HSE06-D3(BJ)//r²SCAN+rVV10 run on (2×1) Si(100) with one hydrogen atom chemisorbed on each atom of the surface dimers, etch step (*Si)2(*SiH)Si(OH) + H2O(g) + NH3(g) → (*Si)(*SiH)Si(OH)2 + *SiH + NH3(g) (H2O breaking the Si-Si back bond, with NH3 as the proton's relay), A_cell = 1.18 nm² (remark: its k-points omit Γ, so the gap may be too wide) finished: calculated gap of the thin slab with its surface states (before the step) = 2.09 eV, highest occupied level of the slab (before the step, relative to vacuum) = -5.39 eV, lowest unoccupied level of the slab (before the step, relative to vacuum) = -3.30 eV, calculated gap of the thin slab with its surface states (after the step, with any gaseous product gone) = 2.20 eV, highest occupied level of the slab (after the step, with any gaseous product gone, relative to vacuum) = -5.50 eV, lowest unoccupied level of the slab (after the step, with any gaseous product gone, relative to vacuum) = -3.31 eV
HSE06-D3(BJ)//r²SCAN+rVV10 run on amorphous SiO2 with 4.1 Si-CH3 per nm², etch step (*O)3Si(CH3) + HF(g) + H2O(g) → (*O)3SiF + CH4(g) + H2O(g) (HF replacing CH3, with H2O as the proton's relay), at the Si that starts bonded to O at 1.61, O at 1.64, O at 1.66 and C at 1.84 Å, whose 1.84 Å bond breaks, 1.45 nm² cell (remark: one patch of a glass that a learned potential made; one site of one small amorphous model) finished: calculated gap of the thin slab with its surface states (before the step) = 6.96 eV, highest occupied level of the slab (before the step, relative to vacuum) = -7.94 eV, lowest unoccupied level of the slab (before the step, relative to vacuum) = -0.98 eV, calculated gap of the thin slab with its surface states (at the transition state) = 6.49 eV
r²SCAN+rVV10 run on amorphous Si3N4 with 4.3 NH2 and 4.3 NH per nm², etch step (*N)2SiF2 + H2O(g) → (*N)SiF2(OH) + *NH (H2O breaking the Si-N back bond; once the site has reacted with 1 HF; the site also has a dative bond to *NH), at the Si that starts bonded to F at 1.64, F at 1.68, N at 1.86, N at 1.96 and N at 1.97 Å, whose 1.96 Å bond breaks, 1.16 nm² cell (remark: its edge-sharing tetrahedra may be unusually reactive; one patch of a glass that a learned potential made; one site of one small amorphous model; other bonds change too; the surface is metastable, as it has a lower form) finished: calculated gap of the thin slab with its surface states (with the products adsorbed) = 3.76 eV
r²SCAN+rVV10 run on Si0.5Ge0.5(100)-(2×1), with one H on each dimer atom, etch step (*GeH)(*Si)2SiH + H2O(g) → (*GeH)(*Si)SiH(OH) + *SiH (H2O breaking the Si-Si back bond), at the Si that starts bonded to H at 1.49, Si at 2.35, Si at 2.36 and Ge at 2.46 Å, whose 2.36 Å bond breaks, 1.22 nm² cell (remark: its k-points omit Γ, so the gap may be too wide; one random arrangement of the alloy) finished: calculated gap of the thin slab with its surface states (before the step) = 1.68 eV, calculated gap of the thin slab with its surface states (at the transition state) = 1.55 eV, calculated gap of the thin slab with its surface states (with the products adsorbed) = 1.75 eV
HSE06-D3(BJ)//r²SCAN+rVV10 run on amorphous Al2O3 surface with 7.2 fluorine atoms per square nanometer, etch step *AlF2 + *O + HF(g) + HF(g) → *AlF2-F + *O-H + HF(g) (HF splitting its H-F bond over AlF2 and O, with a second HF as the proton's relay), Al site starting with two Al–F bonds (1.65, 1.72 Å) and two Al–O bonds (1.79, 1.82 Å), 1.11 nm² periodic cell (remark: one patch of a glass that a learned potential made; one site of one small amorphous model; the product has a lower form; the surface is metastable, as it has a lower form) finished: calculated gap of the thin slab with its surface states (after the step, with any gaseous product gone) = 5.17 eV, highest occupied level of the slab (after the step, with any gaseous product gone, relative to vacuum) = -9.09 eV, lowest unoccupied level of the slab (after the step, with any gaseous product gone, relative to vacuum) = -3.93 eV
r²SCAN+rVV10 run on hydroxylated monoclinic ZrO2(001), with 7.5 bridging OH per nm², etch step *Zr + *OH + HBr(g) → *Zr-Br + H2O(g) (HBr turning OH into H2O), A_cell = 1.07 nm² finished: calculated gap of the thin slab with its surface states (before the step) = 4.39 eV, calculated gap of the thin slab with its surface states (after the step, with any gaseous product gone) = 3.49 eV
r²SCAN+rVV10 run on AlN(10-10), with one NH2 on each top Al and one H on each top N, etch step *Al + *NH2 + HF(g) → *Al-F + NH3(g) (HF turning NH2 into NH3), 0.93 nm² cell (remark: the saddle covers only a later part of the step) finished: calculated gap of the thin slab with its surface states (at the transition state) = 4.00 eV